Simulation summary

orthorhombic LiNi2O4(103) in Imma | r2SCAN meta-GGA (remark: may be polar) | surface formation energy 1.39 J/m2
orthorhombic Sr3NiZn2 in Pnma | r2SCAN meta-GGA | crystallographic density D_x 4.19 g cm⁻³ | E_compound − E_competing phases 24 meV/atom | energy of cohesion 2.30 eV/atom | density of states at the Fermi energy 0.71 per eV per atom